compound & space group & case & functional & remark & volume [Å^3/atom] \\
\hline
cesium tribromogermanate & No. 123 & - & DFT-HSE06 & - & 34.5 \\
copper germanium sulphide & No. 8 & chemically ordered, Imm2 & DFT-PBEsol & doubtful: it relaxed to a cell whose proportions differ from the given one's by over 8% & 18.0 \\
CS2 & Cmce & - & r²SCAN+D3(BJ) & - & 25.7 \\
W2O5 & C2/c & - & DFT-PBEsol & - & 11.8 \\